- SiO₂(10-10) face of α-quartz with a vicinal silanol density of 7.6 per nm², reaction O-H* + AlMe3 → O-AlMe2* + CH4 (first ligand exchange), 1.31 nm² surface cell: RPBE//r2SCAN+rVV10 (remark: r2SCAN+rVV10 missed its lab check on barriers) activation energy from the adsorbed state 0.43 eV, relative energy of the transition state (zero = separated reactants) 0.35 eV, barrier for the back reaction of the adsorbed products 2.17 eV